DFT results

Calculations on a V(Ga)-V(O) pair in beta-gallium oxide (charge 0, spin 1/2, on the Ga site with 4 O at a mean 1.84 Å and the O site with 3 Ga at a mean 1.91 Å, about Cs symmetry, nucleus: Ga with 4 O at 1.82 to 1.87 Å, 4.29 Å from the atom with the most spin) with DD-PBE0 on HSE06 geometries (remark: the isotropic part lacks core polarization) yield a ⁶⁹Ga isotropic hyperfine coupling of -3.74 MHz and a Ga-69 dipolar hyperfine constant A_dip (A∥ = A_iso + 2A_dip) of 0.38 MHz. Calculations on the Pt(Ga) defect in wurtzite gallium nitride in P6₃mc (charge 0, spin 3/2, about C3v symmetry, nucleus: Ga with 4 N at 1.94 to 1.96 Å, 5.21 Å from the atom with the most spin) with DD-PBE0 on HSE06 geometries (remark: the isotropic part lacks core polarization) yield a ⁶⁹Ga isotropic hyperfine coupling of 2.82 MHz and a Ga-69 dipolar hyperfine constant A_dip (A∥ = A_iso + 2A_dip) of 0.33 MHz.